formula	space group	system	method	remark	result	observed
Pb3SnSeTe2S	C2, #5	-	r²SCAN	doubtful: the cells may differ in a second way, such as a distortion that only some of them made, so their differences needn't come from the stated change	calculated energy gap 0.51 eV	-
O (oxygen)	P41212, #92	-	rVV10	-	largest on-site spin moment 0.646 μ_B; energy relative to the C2/m phase 5.12 meV/atom	-
Ag7Pb3	C2/m, #12	-	r²SCAN	-	cell volume per atom 20.8 A^3/atom	-
ordered Mg0.5Cd0.5GeAs2	P1, #1	-	DFT-LDA	doubtful: it includes the strain energy of another functional's geometry	energy relative to the I-4 ordering 0.483 meV/atom	-
Ba3Sr3Ir3Al2Ga	Cm, #8	uniaxial strain ε = +0.8% along [010]	r²SCAN	-	cell volume per atom 35.2 A^3/atom	-
BeAg2SiS4	C2, #5	ordered variant in C2	PET-OMAD-S (machine-learned potential)	-	shear sound speed (polycrystalline) 1.914 km s⁻¹; Debye temperature from elastic constants 242.3 K	-
PdCoCu4	Pmmm, #47	-	WC	-	N(E) within ~0.2 eV of EF 0.819 states/eV per atom; spin polarization near the Fermi level -56.60 %; largest on-site spin moment 1.585 μ_B	-
WFe5	P-62m, #189	-	RPA@r2SCAN	doubtful	heat of formation 0.16 eV atom⁻¹	-
Ni5CuGa4	P4/mmm, #123	-	WC	-	calculated energy gap 0.00 eV	-
Pb2GeO4 (lead orthogermanate)	I4/mmm, #139	-	LAK	-	median photon energy of the optical transitions 6.592 eV	-
Pd5AuCu8	Amm2	at 10 GPa	optB88-vdW	-	cell volume per atom 12.8 A^3/atom	-
Hf3Co2Cu3	P-62m	-	SevenNet-0 (machine-learned potential)	doubtful: it relaxed to a cell whose proportions differ from the given one's by over 8%	G_VRH 26.71 GPa; VRH Young's modulus 74.18 GPa; elastic constant C11 135.8 GPa; elastic constant C12 80.68 GPa; elastic constant C13 107.6 GPa; elastic constant C33 157.5 GPa	-
ordered Ta0.5Nb0.5W3	Cmmm, #65	-	HSE	-	G_VRH 134.5 GPa; VRH Young's modulus 350.4 GPa; ν_VRH 0.303; speed of sound (longitudinal, polycrystalline) 5.198 km s⁻¹; shear sound speed (polycrystalline) 2.764 km s⁻¹; Debye temperature from elastic constants 363.1 K	-
K5AgO2Se	P4/mmm, #123	-	HSE	-	me* 0.58 m_e	-
TiIn2AlO6	R3	-	CHGNet 0.3.0 (machine-learned potential)	without LO-TO splitting	maximum zone-center phonon frequency (no LO-TO splitting) 649 1/cm	-
Rb4CsI5	Immm	-	r²SCAN	-	bulk modulus K 11 GPa	-
CrGaAl2	I4/mmm	-	PBEsol+SOC	-	net magnetization 0.00 μB/atom	-
Mg4La4CdAg3In4	P-43m, #215	-	r²SCAN	-	crystallographic density Dx 6.371 g/cc; mean NN distance 3.184 Å; lattice parameter a 7.390 Å; average distance from the Ag site to its 8 nearest neighbors 3.192 Å	-
Rh5Al3	Cmmm, #65	-	SCAN+rVV10	-	N(E) within ~0.2 eV of EF 0.511 states/eV per atom	-
ScTlTe2O8	P-3m1, #164	-	MACE-MPA-0 (machine-learned potential)	-	heat of formation -1.53 eV atom⁻¹	-
Li4CuCl5	R3m, #160	-	MGGAC	-	direction-averaged hole mass mh (harmonic mean) 2.241 m_e	-
HgBe3S3Te	R3m, #160	-	PET-OMat-S (machine-learned potential)	-	G_VRH 18.36 GPa; VRH Young's modulus 48.73 GPa; elastic constant C11 112.4 GPa; elastic constant C12 54.55 GPa; elastic constant C13 10.97 GPa; elastic constant C33 71.12 GPa	-
RuCo4Ni3	Pmmm, #47	-	MS0	doubtful: it includes the strain energy of another functional's geometry	heat of formation 0.00 eV atom⁻¹	-
L12 Fe3Ga	-	+2% strain along [110], no Poisson relaxation	HSE	-	N(E) within ~0.2 eV of EF 0.402 states/eV per atom; spin polarization near the Fermi level -36.13 %; largest on-site spin moment 2.921 μ_B	unstrained Fe3Ga (Fm-3m): ordered moment = 2.18 μB (for Fe, 298 K, site D)